First-principles data

BLYP predicts that Al5CuFeLa (space group No. 44) ([001]–[010] shear strain: +6.75%) has a density of states within about 0.2 eV of the Fermi energy of 0.505 states/eV per atom.

DFT (PBEsol) gives Al5NAs2Bi2 (space group R3m) a density of states within about 0.2 eV of the Fermi energy of 0.217 states/eV per atom.

r2SCAN meta-GGA gives TiIr2Ni (space group I-4m2) (on the lattice of TiCo2Ni) a density of states within about 0.2 eV of the Fermi energy of 1.076 states/eV per atom, an average electron speed at the Fermi level of 2.224 10⁵ m/s, a spin polarization ratio near the Fermi energy of 7.80 % and a maximum local spin moment of 0.051 Bohr magnetons.

DFT (PBEsol) gives MgPd5 (space group No. 155) a density of states within about 0.2 eV of the Fermi energy of 1.422 states/eV per atom.